1. InGaAsP (R3m), electrons: r²SCAN + spin-orbit coupling (remark: The undoped crystal's own electrons and holes change the coefficient by 10 μV/K or more up to 10¹⁸ per cm³ at 600 K and up to 10¹⁹ at 900 K, and the second set's often at heavier doping and lower temperature too. Those values hang on the gap, and on giving electrons and holes the same relaxation time. r2SCAN usually makes a gap too narrow. HSE06 gives these bands a gap of 0.61 eV) Seebeck coefficient at 900 K and a carrier concentration of 1e+18 cm⁻³ -148 uV/K, Seebeck coefficient at 900 K and a carrier concentration of 1e+19 cm⁻³ -173 uV/K, Seebeck coefficient at 900 K and a carrier concentration of 1e+20 cm⁻³ -110 uV/K
2. orthorhombic Au2CaGeS4 (I222): DFT-r2SCAN refractive index na (E ∥ a) 2.657, refractive index nb (E ∥ b) 2.413, nc 2.432
3. monoclinic SbB3O6 (C2): DFT-r2SCAN formation energy -2.3 eV atom⁻¹
4. Ru2B3 (P63/mmc), at 300 K: DFT-r2SCAN ω at 50% κph accumulation 156 cm^-1, ω at 90% κph accumulation 231 cm^-1
5. orthorhombic Tb2GeB2O8 (Pbcn): DFT-r2SCAN average on-site IFC (Tb) 227 N/m, average on-site IFC (Ge) 617 N/m, average on-site IFC (B) 485 N/m, average on-site IFC (O) 315 N/m
6. orthorhombic Sc2CaO4 (Pnma), electrons in the conduction band: r²SCAN + spin-orbit coupling Seebeck coefficient at 900 K and a carrier concentration of 1e+18 cm⁻³ -656 uV/K, Seebeck coefficient at 900 K and a carrier concentration of 1e+19 cm⁻³ -458 uV/K, Seebeck coefficient at 900 K and a carrier concentration of 1e+20 cm⁻³ -264 uV/K, Seebeck coefficient at 900 K and a carrier concentration of 1e+21 cm⁻³ -99 uV/K
7. SrFe2(P2O7)2 (P-1): r²SCAN+U and HSE06 frequency of the most intense IR-active phonon 993 cm^-1, highest infrared intensity among the vibrational modes 3329 km/mol, ΣI_IR 19659 km/mol, maximum polar-mode LO frequency ωLO 1276 cm^-1
8. orthorhombic SiSe (Cmc21), valence-band holes: HSE06 + spin-orbit coupling Seebeck coefficient at 900 K and a carrier concentration of 1e+18 cm⁻³ 569 uV/K, Seebeck coefficient at 900 K and a carrier concentration of 1e+19 cm⁻³ 442 uV/K, Seebeck coefficient at 900 K and a carrier concentration of 1e+20 cm⁻³ 248 uV/K, Seebeck coefficient at 900 K and a carrier concentration of 1e+21 cm⁻³ 82 uV/K
9. MnF2 (Pbcn): r²SCAN+U and HSE06 frequency of the most intense IR-active phonon 316 cm^-1, highest infrared intensity among the vibrational modes 175 km/mol, ΣI_IR 751 km/mol, maximum polar-mode LO frequency ωLO 508 cm^-1
10. alpha-V2Cu3O8, temp. 300 K: DFT-r2SCAN median velocity of phonons carrying heat along the worst-conducting direction 1.1 km s⁻¹, median phonon lifetime (heat-carrying modes, minimum-κ direction) 3.5 ps
11. monoclinic AuS (C2/m), temp. 300 K: r²SCAN+rVV10 ω at 50% κph accumulation 90 cm^-1, ω at 90% κph accumulation 136 cm^-1
12. orthorhombic Ag2SeO4 (Fddd): r²SCAN + spin-orbit coupling (remark: The undoped crystal's own electrons and holes change the coefficient by 10 μV/K or more up to 10¹⁸ per cm³ at 600 K and up to 10¹⁹ at 900 K, and the second set's often at heavier doping and lower temperature too. Those values, of which some even have their sign reversed, hang on the gap, and on giving electrons and holes the same relaxation time. r2SCAN usually makes a gap too narrow. HSE06 gives these bands a gap of 2.16 eV) intrinsic Seebeck coefficient along the a axis at 600 K -605 uV/K, intrinsic Seebeck coefficient along the a axis at 900 K -422 uV/K, Seebeck coefficient along b at zero doping and T = 600 K -653 uV/K, Seebeck coefficient along b at zero doping and T = 900 K -446 uV/K, intrinsic Seebeck coefficient along the c axis at 600 K -622 uV/K, intrinsic Seebeck coefficient along the c axis at 900 K -425 uV/K
13. monoclinic BiLaBa2O6 (C2/m), valence-band holes: r²SCAN + spin-orbit coupling (PF/τ)_max (300 K) 21 ×10¹⁰ W/(m K² s), (PF/τ)_max (600 K) 31 ×10¹⁰ W/(m K² s), (PF/τ)_max (900 K) 36 ×10¹⁰ W/(m K² s)
14. RuGe4P4 (P1): DFT-r2SCAN frequency of the most intense IR-active phonon 226 cm^-1, highest infrared intensity among the vibrational modes 362 km/mol, ΣI_IR 1992 km/mol, maximum polar-mode LO frequency ωLO 420 cm^-1
15. tetragonal GeS2 (I-42d), temp. 300 K: DFT-r2SCAN force from third-order IFCs as % of that from second-order IFCs at classical thermal displacements 16, percentage share of four-phonon interactions in the scattering of heat-conducting phonons 13, tunnelling contribution as a percentage of thermal conductivity 1
16. triclinic BaH2SiP4O14 (P-1), electrons in the conduction band: r²SCAN + spin-orbit coupling Seebeck coefficient at 300 K and a carrier concentration of 1e+18 cm⁻³ -416 uV/K, Seebeck coefficient at 300 K and a carrier concentration of 1e+19 cm⁻³ -224 uV/K, Seebeck coefficient at 300 K and a carrier concentration of 1e+20 cm⁻³ -75 uV/K
17. Ti2TeSe6 (C2/m), at 300 K: r²SCAN+rVV10 force from third-order IFCs as % of that from second-order IFCs at classical thermal displacements 19, percentage share of four-phonon interactions in the scattering of heat-conducting phonons 9, tunnelling contribution as a percentage of thermal conductivity 9
18. Cs3V2Cl9 (P63/mmc): r²SCAN+U+rVV10 Cs root mean square displacement (1D RMSD) at 298 K 0.156 angstrom, V root mean square displacement (1D RMSD) at 298 K 0.129 angstrom, Cl root mean square displacement (1D RMSD) at 298 K 0.150 angstrom
19. ScV3O9 (C2/c): DFT-r2SCAN static dielectric constant ε0 11
20. tetragonal AlAg3Y4 (P4/mmm): DFT-r2SCAN ρ (I ∥ a) at 300 K 37 μΩ cm, electrical resistivity along the c axis at 300 K 56 μΩ cm
21. orthorhombic SnMg2O4 (Pbam), temp. 300 K: DFT-r2SCAN lattice thermal conductivity κL in the a direction 9.1 W/(m K), b-direction phonon thermal conductivity kph 9.1 W/(m K), lattice thermal conductivity along the c axis 13 W/(m K)
22. tetragonal AlLaO3 (I4/mcm), valence-band holes: HSE06 + spin-orbit coupling (PF/τ)_max (300 K) 39 ×10¹⁰ W/(m K² s), (PF/τ)_max (600 K) 74 ×10¹⁰ W/(m K² s), (PF/τ)_max (900 K) 92 ×10¹⁰ W/(m K² s)
23. monoclinic HgCu2GeSeS3 (Cm), temp. 300 K: DFT-r2SCAN median heat-carrier MFP 61 nm, thermal-conductivity-weighted median phonon group velocity 1.8 km s⁻¹, median phonon scattering time for heat-carrying modes 27 ps
24. orthorhombic HgAg2GeO4 (Fmm2), electrons in the conduction band: r²SCAN + spin-orbit coupling (remark: The undoped crystal's own electrons and holes change the coefficient by 10 μV/K or more up to 10¹⁹ per cm³ at 300 K, up to 10²⁰ at 600 K and up to 10²⁰ at 900 K, and the second set's often at heavier doping and lower temperature too. Those values hang on the overlap, and on giving electrons and holes the same relaxation time. r2SCAN can close a real gap. HSE06 gives these bands a gap of 0.81 eV) Seebeck coefficient at 300 K and a carrier concentration of 1e+18 cm⁻³ -20 uV/K, Seebeck coefficient at 300 K and a carrier concentration of 1e+19 cm⁻³ -24 uV/K, Seebeck coefficient at 300 K and a carrier concentration of 1e+20 cm⁻³ -37 uV/K